DFT results

We ran r2SCAN meta-GGA on Ba2PdCuN (space group P4/mmm, No. 123) (remark: metallic, and in good metals electrons carry most of the heat) and found that its bulk/shear modulus ratio is 2.08, its longitudinal wave velocity is 3.86 km/s, its vt is 2.09 km/s, its average elastic wave velocity vm is 2.33 km/s, its θD is 242 K and its minimum lattice thermal conductivity κ_min is 0.54 W/m·K.

We ran r2SCAN meta-GGA on Ta14NbMo (space group Cmmm, No. 65) (remark: metallic, and in good metals electrons carry most of the heat) and found that its bulk/shear modulus ratio is 3.10, its longitudinal wave velocity is 4.30 km/s, its vt is 2.04 km/s, its average elastic wave velocity vm is 2.30 km/s, its θD is 262 K and its minimum lattice thermal conductivity κ_min is 0.68 W/m·K.

We ran r2SCAN meta-GGA on Ru4Pt3 (space group I4/mmm, No. 139) (remark: metallic, and in good metals electrons carry most of the heat) and found that its bulk/shear modulus ratio is 1.90, its longitudinal wave velocity is 5.59 km/s, its vt is 3.11 km/s, its average elastic wave velocity vm is 3.46 km/s, its θD is 425 K and its minimum lattice thermal conductivity κ_min is 1.1 W/m·K.

When Sc6Rh7Ga16 (space group Fm-3m, No. 225) is calculated with r2SCAN meta-GGA (remark: metallic, and in good metals electrons carry most of the heat), the bulk/shear modulus ratio is 2.90, the longitudinal wave velocity is 5.04 km/s, the vt is 2.45 km/s, the average elastic wave velocity vm is 2.75 km/s, the θD is 324 K and the minimum lattice thermal conductivity κ_min is 0.87 W/m·K.

We ran r2SCAN meta-GGA on Pt3Cu3Ga2 (space group Pmmm, No. 47) (remark: metallic, and in good metals electrons carry most of the heat) and found that its bulk/shear modulus ratio is 2.80, its longitudinal wave velocity is 4.53 km/s, its vt is 2.23 km/s, its average elastic wave velocity vm is 2.50 km/s, its θD is 312 K and its minimum lattice thermal conductivity κ_min is 0.88 W/m·K.

We ran r2SCAN meta-GGA on lithium copper fluorosulfate (space group C2/c, No. 15) and found that its bulk/shear modulus ratio is 2.02, its longitudinal wave velocity is 5.43 km/s, its vt is 2.97 km/s, its average elastic wave velocity vm is 3.31 km/s, its θD is 444 K and its minimum lattice thermal conductivity κ_min is 1.3 W/m·K.

When C4H14F4N2O2V (space group P-1, No. 2) is calculated with r²SCAN+rVV10, the bulk/shear modulus ratio is 2.05, the longitudinal wave velocity is 5.10 km/s, the vt is 2.77 km/s, the average elastic wave velocity vm is 3.09 km/s, the θD is 470 K and the minimum lattice thermal conductivity κ_min is 1.5 W/m·K.

We ran r2SCAN meta-GGA on W2Co3P (space group P6_3/mmc, No. 194) (remark: metallic, and in good metals electrons carry most of the heat) and found that its bulk/shear modulus ratio is 1.77, its longitudinal wave velocity is 6.41 km/s, its vt is 3.64 km/s, its average elastic wave velocity vm is 4.04 km/s, its θD is 532 K and its minimum lattice thermal conductivity κ_min is 1.5 W/m·K.

When HfFeB4 (space group Cmmm) is calculated with r2SCAN meta-GGA (remark: metallic, and in good metals electrons carry most of the heat), the bulk/shear modulus ratio is 1.16, the longitudinal wave velocity is 7.53 km/s, the vt is 4.77 km/s, the average elastic wave velocity vm is 5.24 km/s, the θD is 762 K and the minimum lattice thermal conductivity κ_min is 2.3 W/m·K.

We ran r2SCAN meta-GGA on Ba2Pt4Ga3Sn (space group P-4m2) (remark: metallic, and in good metals electrons carry most of the heat) and found that its bulk/shear modulus ratio is 4.55, its longitudinal wave velocity is 3.38 km/s, its vt is 1.39 km/s, its average elastic wave velocity vm is 1.58 km/s, its θD is 168 K and its minimum lattice thermal conductivity κ_min is 0.44 W/m·K.

When BaYMgNbO6 (space group P1, No. 1) is calculated with r2SCAN meta-GGA, the bulk/shear modulus ratio is 1.85, the longitudinal wave velocity is 6.51 km/s, the vt is 3.65 km/s, the average elastic wave velocity vm is 4.06 km/s, the θD is 517 K and the minimum lattice thermal conductivity κ_min is 1.4 W/m·K.

When La4RuIr2 (space group C2/m, No. 12) is calculated with r2SCAN meta-GGA (remark: metallic, and in good metals electrons carry most of the heat), the bulk/shear modulus ratio is 3.40, the longitudinal wave velocity is 3.10 km/s, the vt is 1.43 km/s, the average elastic wave velocity vm is 1.61 km/s, the θD is 162 K and the minimum lattice thermal conductivity κ_min is 0.38 W/m·K.